First-principles data

When orthorhombic ScTaRu2Si2 (space group Pmn21) is calculated with DFT (r2SCAN), the DOS near E_F (about ±0.4 eV) is 0.445 states/eV per atom.

We ran GFN1-xTB (tight binding) on orthorhombic W3ReS8 (space group Pmm2) (remark: doubtful: it relaxed to a cell whose proportions differ from the given one's by over 8%) and found that its DOS near E_F (about ±0.4 eV) is 0.207 states/eV per atom.

When a tin-for-gallium substitution (SnGa) in hexagonal Ru3Ga (space group P63/mmc) (1/6 substitution) is calculated with DFT-PBE, the DOS near E_F (about ±0.4 eV) is 1.336 states/eV per atom, the spin polarisation near the Fermi level is 1.53 %, the net μ_spin per cell is 4.99 μ_B and the largest local magnetic moment (spin contribution) is 0.303 μ_B.

When hexagonal La5Sb3 (space group P63/mcm) is calculated with DFT (r2SCAN), the DOS near E_F (about ±0.4 eV) is 0.938 states/eV per atom.

When orthorhombic YbBiSb (space group Amm2) is calculated with DFT (r2SCAN), the DOS near E_F (about ±0.4 eV) is 1.198 states/eV per atom.

When a boron-for-silicon substitution (BSi) in rhombohedral GeSiCSn (space group R3m) (1/7 substitution) is calculated with DFT-PBEsol, the DOS near E_F (about ±0.4 eV) is 0.102 states/eV per atom.

When a lead-for-tin substitution (PbSn) (site 1 of 2) in monoclinic Ag5CuSn2 (space group Pm) (25% Pb-doped) is calculated with revTPSS, the DOS near E_F (about ±0.4 eV) is 0.264 states/eV per atom.

When orthorhombic Hf2Ti2NbC3N2 (space group Imm2) is calculated with DFT (r2SCAN), the DOS near E_F (about ±0.4 eV) is 0.297 states/eV per atom and the energy relative to the composition-weighted average of Hf2Ti2NbN5 and Hf2Ti2NbC5 in their Imm2 forms is -46.90 meV atom⁻¹.

We ran DFT-PBEsol on As substituting for Si in Ti2SiGe (space group C2/m) (14.3% As) and found that its DOS near E_F (about ±0.4 eV) is 0.640 states/eV per atom.

When tetragonal GaSb (space group P4/nmm) is calculated with DFT-PBEsol (remark: doubtful: it relaxed to a cell whose proportions differ from the given one's by over 8%), the DOS near E_F (about ±0.4 eV) is 0.326 states/eV per atom.

We ran PBE+D3(BJ) on a neutral Se vacancy (site 4 of 6) in HfTaSe3Te (space group Pm) (24-atom cell) and found that its DOS near E_F (about ±0.4 eV) is 0.499 states/eV per atom.

When Hf substituting for Ti (site 1 of 3) in TiMoN2 (space group P-6) (16.7% Hf) is calculated with DFT-PBEsol, the DOS near E_F (about ±0.4 eV) is 0.191 states/eV per atom.

When trigonal Al3N2P (space group P3m1) is calculated with MS2, the DOS near E_F (about ±0.4 eV) is 0.035 states/eV per atom.

We ran DFT (r2SCAN) on a gallium-for-tin substitution (GaSn) in hexagonal ThCoSn (space group P-62m) (1/9 substitution) and found that its DOS near E_F (about ±0.4 eV) is 0.450 states/eV per atom.

We ran DFT-PBE on a tin-for-nickel substitution (SnNi) (site 2 of 2) in rhombohedral MgNi4S8 (space group R-3m) (1/8 substitution) (remark: doubtful) and found that its DOS near E_F (about ±0.4 eV) is 0.460 states/eV per atom and its spin polarisation near the Fermi level is 23.22 %.

We ran vdW-DF-cx on trigonal TaMoS3Se (space group P3m1) and found that its DOS near E_F (about ±0.4 eV) is 0.355 states/eV per atom.